{"compound": "TiAlRbO4", "space_group": "P-1", "method": "r2SCAN+rVV10", "self-trapped electron level depth [eV]": 1.62, "self-trapping energy of the electron polaron [eV]": 0.64, "Ti-centered electron polaron level depth [eV]": 1.62}
{"compound": "Ta4Sr5O15", "space_group": "P-3m1", "method": "DFT (r2SCAN)", "self-trapped electron level depth [eV]": 0.98, "self-trapping energy of the electron polaron [eV]": 0.33}
{"compound": "BiSc3(BO3)4", "space_group": "R-3", "method": "DFT (r2SCAN)", "self-trapped electron level depth [eV]": 1.61, "self-trapping energy of the electron polaron [eV]": 0.57, "energy gain from electron self-localization on a metal or metalloid atom [eV]": 0.57}
{"compound": "W3LiO9F", "space_group": "Cc", "method": "DFT (r2SCAN)", "self-trapped electron level depth [eV]": 0.91, "self-trapping energy of the electron polaron [eV]": 0.36, "W-centered electron polaron level depth [eV]": 0.91}
{"compound": "MoTaKO6", "space_group": "P2", "method": "DFT (r2SCAN)", "self-trapped electron level depth [eV]": 1.26, "self-trapping energy of the electron polaron [eV]": 0.48, "energy gain from electron self-localization on a metal or metalloid atom [eV]": 0.48}
{"compound": "Ti2GeO6", "space_group": "Ibam", "method": "DFT (r2SCAN)", "self-trapped electron level depth [eV]": 1.55, "self-trapping energy of the electron polaron [eV]": 0.53, "energy gain from electron self-localization on a metal or metalloid atom [eV]": 0.53}
{"compound": "BiTeOF7", "space_group": "P-1", "method": "r2SCAN+rVV10", "self-trapped electron level depth [eV]": 3.27, "self-trapping energy of the electron polaron [eV]": 1.52, "energy gain from electron self-localization on a metal or metalloid atom [eV]": 1.52}
{"compound": "NbTaO5", "space_group": "Cc", "method": "r2SCAN+rVV10", "self-trapped electron level depth [eV]": 0.76, "self-trapping energy of the electron polaron [eV]": 0.27}
{"compound": "mullite-type Al4Bi2O9", "method": "DFT (r2SCAN)", "self-trapped electron level depth [eV]": 1.19, "self-trapping energy of the electron polaron [eV]": 0.15}
{"compound": "KNaTiGeO5", "space_group": "P4/nmm", "method": "DFT (r2SCAN)", "self-trapped electron level depth [eV]": 2.17, "self-trapping energy of the electron polaron [eV]": 1.02, "energy gain from electron self-localization on a metal or metalloid atom [eV]": 1.02}
{"compound": "alpha-magnesium pyrovanadate", "method": "DFT (r2SCAN)", "self-trapped electron level depth [eV]": 1.78, "self-trapping energy of the electron polaron [eV]": 0.86, "energy gain from electron self-localization on a metal or metalloid atom [eV]": 0.86}
{"compound": "Hf2TiO6", "space_group": "P21/c", "method": "DFT (r2SCAN)", "self-trapped electron level depth [eV]": 0.84, "self-trapping energy of the electron polaron [eV]": 0.29, "energy gain from electron self-localization on a metal or metalloid atom [eV]": 0.29}